Formula, Space group, Method, Formation energy [eV per atom]
VSiO9P2, P4/ncc, r2SCAN+U, -2.6
Al3Zn, Pm-3m, DFT (r2SCAN), 0.0
YAlN2, Pnma, DFT (r2SCAN), -1.7
Ga2ZnGe2Te2S, P-3m1, r2SCAN+rVV10, -0.4
Ba3Si6O12N2, Cm, DFT (r2SCAN), -2.8
V2PbO7, P2_1, r2SCAN+U, -1.9
InY7N7, P4/mmm, DFT (PBEsol), -1.7
CuNdO3, R-3c, DFT (r2SCAN), -2.2
CdHSF, Pmn2_1, r2SCAN+rVV10, -1.2
GaB6, R-3m, DFT (r2SCAN), 0.1
CaSr5Si2O10, P4cc, hybrid DFT (HSE06), -3.0
Mg14GdLiSe16, I4/mmm, HSEsol, -1.5
Al2Ag6Fe, I4/mmm, DFT (r2SCAN), -0.1
CuNdLi2OSeS, Pmmn, r2SCAN+rVV10, -1.9
Ir2FeLi, Fm-3m, DFT (r2SCAN), -0.2
Rh6Fe7, R-3, DFT (r2SCAN), -0.1